platinum interstitial in amorphous W64B20N16, atom relaxed after insertion at the largest voids, unweighted mean over sites
functional: r²SCAN
remark: a learned potential made the glass
QB(Pt) at the TS of the lowest-Ea hop: -1.00 e
Pt Bader volume in the transition state for the lowest-barrier migration hop: 18.9 Å3
Pt magmom at the transition state of the easiest hop: 0 μ_B
nearest-neighbor distance of Pt at the saddle point of the lowest-barrier hop: 2.14 Å

bare Pt(111) surface, surface Pt atom (bonded to 9 Pt, and to Cl of the adsorbate; level with the adsorbate-free surface's top heavy atom; one of 3 alike) beside the adsorbed product of the step SiCl4 → SiCl3* + Cl*, surface coverage 0.94 nm⁻²
functional: r2SCAN on r2SCAN+rVV10 geometries
remark: the program warned about the relaxation's electronic state; the product may have lower forms
ground-state q_Bader(Pt): 0.05 e
Bader atomic charge q(Pt) in the core-hole final state, hole charge counted: 0.09 e